Task: estimate the LDA result for TaWN2 (#187).
Answer: theoretical band gap 0.0 eV

Task: estimate the optB88-vdW result for Al2InN3 (#164).
Answer: hole effective mass (harmonic mean over directions) 0.760 m_0

Task: estimate the GGA-PBEsol result for platinum monosulfide (#131) (under uniaxial strain of +0.5% in the [001] direction).
Answer: transverse elastic wave velocity in the polycrystal 1.821 km s⁻¹ and elastic-constant Debye temperature TD 232.9 K

Q: What does PET-OMAD-S (machine-learned potential) give for CdZnTe2 (#160)?
A: The bulk modulus K is 42 GPa.